DFT results

When MgIn3 (Pm-3m) (on the lattice of NaIn3) is calculated with DFT (PBEsol), the density of states within about 0.2 eV of the Fermi level is 0.397 states/eV per atom, the shear modulus (Hill average) is 8.12 GPa, the Young's modulus (Hill average) is 22.81 GPa, the elastic constant C11 is 48.24 GPa, the elastic constant C12 is 35.62 GPa and the elastic constant C44 is 9.61 GPa.

We ran PW91 on face-centered cubic Er and found that its density of states within about 0.2 eV of the Fermi level is 14.54 states/eV per atom, its spin polarisation near the Fermi level is -90.14 % and its largest spin moment on one atom is 2.562 μB. When Er (phase not stated) is measured, the ordered moment is 9 μB (for Er, 4.2 K, neutron diffraction).